First-principles data

1. MoSi2-type Ti2Pd (I4/mmm): DFT (r2SCAN) average DOS within approximately ±0.2 eV of the Fermi level 0.590 states/eV per atom, average Fermi velocity 4.497 10⁵ m/s, Drude ħω_p (rms average over x, y and z) 4.577 eV, in-plane Drude plasma frequency 4.848 eV, free-carrier plasma energy in the c direction 3.979 eV, directionally averaged resistivity–mean free path product 11.29 10⁻¹⁶ Ω m²
2. SnZrSi2CGe3 (Cm, #8): HISS mean atomic volume 20 Å^3/atom
3. Ti5AlC2 (P-6m2): DFT (r2SCAN) average DOS within approximately ±0.2 eV of the Fermi level 0.424 states/eV per atom
4. ZnMgSSe (Pmm2, #25), +2% biaxial strain in the (001) plane, other dimensions held: HSE12 calculated band gap Eg 3.4 eV
5. GaMg2AgS4 (I-42m, #121): PET-OMat-S (machine-learned potential) bulk elastic modulus 57 GPa
6. Ag3AsSe4 (P-43m, #215), -1.6% biaxial strain in the (111) plane: DFT (r2SCAN) average DOS within approximately ±0.2 eV of the Fermi level 0.356 states/eV per atom, strain energy per atom 2.722 meV atom⁻¹, ⟨σ∥⟩ (tension positive) -1.028 GPa
7. MgB2C2 (Pnnm, #58): OFR2 calculated band gap Eg 1.3 eV
8. AlMoNb2C2 (P6_3mc, #186): PET-OMAD-S (machine-learned potential) stiffness matrix element C44 147.9 GPa, Poisson's ratio (Voigt–Reuss–Hill average) 0.251, polycrystalline longitudinal sound velocity 6.994 km s⁻¹, polycrystalline transverse sound velocity 4.030 km s⁻¹, elastic Debye temperature θD 569.5 K
9. AlNb4TiC2 (P-6m2, #187): PBEsol+DMFT largest local d moment surviving at long times in the paramagnet 0.320 μ_B, largest unscreened (instantaneous) d-shell local moment 1.696 μ_B, quasiparticle mass renormalization 1.160
10. K2PdO3 (C2/m): r2SCAN+D3(BJ)-ATM (remark: doubtful) mean clamped-ion dielectric constant 5.899, n_avg (long-wavelength limit, mean over directions) 2.429
11. InAuNiPd (Pmmm, #47): DFT (r2SCAN) a-axis length 3.785 Å, b 4.009 Å, c-axis lattice parameter 4.099 Å, ρ 12.73 g cm⁻³, avg. NN distance rNN 2.757 Å, minimum first-shell distance around Au 2.757 Å
12. InSbO3 (R3m, #160), at 3 GPa: DFT (PBEsol) (remark: without LO-TO splitting) highest optical phonon frequency at Γ 686 1/cm